DFT results

Within PBE0, Br substituting for Se in In4Te2SeS (P3m1) (1 in 4) is found to have a calculated widest band gap in the vicinity of the Fermi level of 0.665 eV and a calculated E_gap (HOMO-LUMO) of 0.000 eV.

Substitutional carbon on the nitrogen site (site 1 of 2) in beta-silicon nitride (1 in 24) was studied in DFT (PBE) (remark: doubtful: it includes the strain energy of another functional's geometry), where its ΔE_sub equals 3.33 eV.

When BrH4N (solid, Pm-3m) is measured, the formation enthalpy is -64.57 kcal/mol (298 K). BrH4N phase IV was studied in r2SCAN meta-GGA, where its formation energy per atom equals -0.62 eV/atom.

Cl8GePb2Sn (No. 6) was studied in DFT (PBE) (remark: doubtful: the cell and its end members may not have kept one structure), where its mixing energy relative to PbSnCl4 and PbGeCl4 in the Pmn21 structure equals 4.731 meV per atom.

Within r²SCAN+D4, the (001) pyrite-type gold diantimonide surface (6.8 Å film) (remark: doubtful: it includes the strain energy of another functional's geometry) is found to have a surface energy γ of 0.60 J/m2.

the (100) AlGaN2 surface (No. 31) (6.3 Å film) was studied in DFT (PBEsol), where its surface energy γ equals 2.13 J/m2.

O8V2W (No. 3) was studied in r2SCAN meta-GGA, where its unit-cell edge length a equals 3.693 Å, its b-axis length equals 3.972 Å, its cell parameter along the c axis equals 9.811 Å, its ρ equals 4.861 g/cm³, its average nearest-neighbor distance equals 1.742 Å and its average bond length from W to its 5 closest atoms equals 1.863 Å.

Within DFT (PBE), CrMoN6W4 (No. 1) is found to have a magnetization M of 0.17 μ_B/atom.

the (11-20) C2NbSi surface (No. 160) (4.8 Å film) was studied in DFT-LDA, where its calculated VBM–CBM gap equals 0.00 eV.

the (11-20) Al5As4Sb surface (No. 160) (8.2 Å film) was studied in HSE06 hybrid DFT, where its electron affinity (EA) equals 4.05 eV.

S8Ti3Zr (No. 65) was studied in DFT (PBE), where its unit-cell edge length a equals 8.437 Å, its b-axis length equals 8.438 Å, its cell parameter along the c axis equals 6.986 Å, its ρ equals 3.281 g/cm³, its average nearest-neighbor distance equals 2.392 Å and its average bond length from Zr to its 6 closest atoms equals 2.541 Å.

Within DFT (PBEsol), a (001) surface slab of nickel germanide (about 9 Å thick, with Si for the outermost Ge) (remark: doubtful) is found to have a DOS near E_F (about ±0.2 eV) of 0.513 states/eV per atom.